DFT results

When monoclinic As1 Sc3 Te2 (C2/c, no. 15) is calculated with GGA-PBEsol, the elastic Debye temperature is 318.9 K.

When cubic Cr1 Nb3 (Fm-3m, no. 225) is calculated with PET-OMat-S (machine-learned potential), the volume is 16.6 Å³ per atom.

When trigonal Ag3 Au2 La4 (P-3m1, no. 164) is calculated with HSE, the calculated band gap is 0.00 eV.

When In_{Mg} in rhombohedral Mg1 Y3 Zn4 (R-3m, no. 166) (substituted fraction x = 1/4) is calculated with r²SCAN, the lattice constant a is 4.901 Å, the lattice constant c is 24.67 Å, the mean distance from the doped site to its 14 nearest neighbours is 3.215 Å and the change in volume per atom is 0.116 %.

We ran DFT-LDA on Mn_{Sb} in cubic Cu1 Sb1 Se1 (P213, no. 198) (substituted fraction x = 1/8) (remark: doubtful: it includes the strain energy of another functional's geometry) and found that its substitution energy is 1.41 eV.

We ran GGA-PBEsol on the (010) monoclinic Mo3 Ti1 surface (P21/m, no. 11) (8.8 Å slab) and found that its work function is 4.56 eV.

We ran GAM on Hg_{Ga} (site 2 of 3) in orthorhombic ordered Ga0.75Al0.25P0.5Sb0.5 (Pmm2, no. 25) (dopant: Hg, 4.17%) and found that its calculated gap between filled and empty levels is 0.000 eV.

We ran r2SCAN+rVV10 on neutral V_{Br} (3-fold site) in monoclinic Br2 Cl1 Sc2 (C2/m, no. 12) (30-atom host supercell) and found that its net spin moment of the cell is 1 μB and its largest spin moment on one atom is 0.170 μB.

We ran BEEF-vdW on Zn_{Cu} in tetragonal Cu1 O1 Rb1 (I4/mmm, no. 139) (substituted fraction x = 1/12) (remark: doubtful: it includes the strain energy of another functional's geometry) and found that its substitution energy is 0.60 eV.

When LiVF4 (Cmmm) is calculated with rMS-RPBEl, the magnetic moment is 0.33 μB per atom.

We ran r²SCAN on tetragonal Cu1 Pt1 Sc1 (I4mm, no. 107) and found that its formation energy is -0.78 eV per atom.

We ran GGA-PBEsol on hexagonal C1 Nb1 Ru1 Zr1 (P-6m2, no. 187) and found that its volume is 14.3 Å³ per atom.

When tetragonal bismuth niobate (BiNbO4) (I41/a, no. 88) is calculated with HSE, the lattice constant a is 5.312 Å, the lattice constant c is 11.35 Å, the density is 7.588 g/cm³, the mean distance to the nearest neighbour is 1.955 Å and the mean distance from Bi to its 8 nearest neighbours is 2.448 Å. Measurements on BiNbO4 (phase not stated) find a density of 7.297 g/cm³ (from XRD lattice parameters).

We ran HSE on Ni_{Zn} (4-fold site) in orthorhombic Al4 In1 Sr2 Zn3 (C222, no. 21) (substituted fraction x = 1/9) and found that its density of states within about 0.4 eV of the Fermi level is 0.304 states/eV per atom.

When a neutral Ga vacancy (site 4 of 4) in In2Ga2P3As (P1) (32-atom cell, from the pure elements) is calculated with DFT-LDA (remark: doubtful: it includes the strain energy of another functional's geometry), the formation energy is 3.77 eV.

We ran r2SCAN+rVV10 on P_{Se} in tetragonal Cu1 In5 S4 Se4 (P-42m, no. 111) (substituted fraction x = 1/8) and found that its substitution energy is 1.62 eV.